Simulation summary

formula & symmetry & case & theory & remark & net moment [μB/atom] \\
\hline
Mn$_7$FePd$_6$Ni$_2$ & C2 & - & DFT-HSE06 & not the ground state & 2.28 \\
V$_2$Sn$_2$S$_3$Se$_5$ & Cm & 2D form, 2-layer-thick film & HSE06+D3(BJ) & - & 0.17 \\
AlVO3 & C2/m & - & AM05 & - & 0.40 \\
Fe4Co3Pd & I4/mmm & (100) surface, 3.8 Å film & DFT-HSE06 & - & 2.29 \\